DFT results

At the PBEsol at r2SCAN's lattice level, H at an interstitial site complexed with a F dopant on an O site (H(i)–F(O)) in ferroelectric orthorhombic HfO2 (charge 0, at a 3-fold site of O, C1 symmetry, local vibrational mode: the 2nd highest of 3) shows a vibrational frequency in the harmonic approximation of 1213 cm⁻¹.